Calculated properties

- diamond (carbon), Cu<sub>C</sub> center, charge -1, spin 1, about C2v symmetry: DD-PBE0 on HSE06 geometries spin population summed over all C atoms 1.41 electrons, spin population summed over all Cu atoms 0.59 electrons
- 4H-silicon carbide [P6<sub>3</sub>mc, #186], (Cl<sub>C</sub>–H<sub>i</sub>) defect complex, 4H structure, defect charge -1, electron spin 1/2, hexagonal carbon lattice position, roughly C1 symmetry: DD-PBE0 on HSE06 geometries spin population summed over all C atoms 0.32 electrons, spin population summed over all Cl atoms 0.02 electrons, spin population summed over all H atoms 0.00 electrons, spin population summed over all Si atoms 0.66 electrons
- monoclinic gallium oxide, C<sub>O</sub> center, q = +3, S = 1/2, 3-fold coordinated O site with a mean Ga–O distance of 1.91 Å, approximate C1 symmetry: PBEsol on HSE06 geometries (remark: this charge is never the stable one) spin population summed over all C atoms 0.57 electrons, spin population summed over all Ga atoms 0.13 electrons, spin population summed over all O atoms 0.30 electrons
- hexagonal lanthanum oxide, C<sub>La</sub> center, +3 charge state, S = 1, near-C1 symmetry: DD-PBE0 on HSE06 geometries (remark: a lower, rearranged state exists; not fully relaxed) spin population summed over all C atoms 0.00 electrons, spin population summed over all La atoms 0.00 electrons, spin population summed over all O atoms 2.00 electrons
- beta-silicon nitride, (C<sub>Si</sub>–O<sub>N</sub>) defect complex, defect charge 0, S = 1/2, N position (3 × Si, d<sub>avg</sub> = 1.73 Å), ~Cs point symmetry: DD-PBE0 on HSE06 geometries spin population summed over all C atoms 0.64 electrons, spin population summed over all N atoms 0.24 electrons, spin population summed over all O atoms 0.00 electrons, spin population summed over all Si atoms 0.11 electrons
- Si (silicon), (C<sub>Si</sub>–N<sub>i</sub>) defect complex, defect charge 0, electron spin 1/2, point symmetry ~C1: DD-PBE0 on HSE06 geometries spin population summed over all C atoms 0.03 electrons, spin population summed over all N atoms 0.02 electrons, spin population summed over all Si atoms 0.95 electrons
- MgO [Fm-3m], C on O's site, charge 0, spin 1, about D3d symmetry: hybrid DFT (HSE06) spin population summed over all C atoms 1.44 electrons, spin population summed over all Mg atoms 0.27 electrons, spin population summed over all O atoms 0.29 electrons
- monoclinic hafnium oxide, C<sub>i</sub> center, defect charge +1, electron spin 1/2, point symmetry ~C1: r²SCAN on HSE06 geometries spin population summed over all C atoms 0.61 electrons, spin population summed over all Hf atoms 0.11 electrons, spin population summed over all O atoms 0.29 electrons
- wurtzite ZnO [P63mc], C on O's site, charge -1, spin 1/2, about C1 symmetry: hybrid DFT (HSE06) spin population summed over all C atoms 0.63 electrons, spin population summed over all O atoms 0.15 electrons, spin population summed over all Zn atoms 0.22 electrons
- rutile tin dioxide, C<sub>O</sub> center, charge state -1, total spin 1/2, approximate point group C2v: r²SCAN on HSE06 geometries spin population summed over all C atoms 0.89 electrons, spin population summed over all O atoms 0.12 electrons, spin population summed over all Sn atoms 0.00 electrons
- α-quartz SiO2 [P3221], C on O's site next to C on O's site, charge -1, spin 1/2, about C1 symmetry: hybrid DFT (HSE06) spin population summed over all C atoms 0.75 electrons, spin population summed over all O atoms 0.11 electrons, spin population summed over all Si atoms 0.14 electrons
- zinc blende SiGe, (C<sub>Si</sub>–V<sub>Si</sub>) defect complex, ordered alloy, charge state +1, S = 1/2, approximately Cs symmetry: DD-PBE0 on HSE06 geometries (remark: sensitive to the k-mesh) spin population summed over all C atoms 0.06 electrons, spin population summed over all Ge atoms 0.66 electrons, spin population summed over all Si atoms 0.29 electrons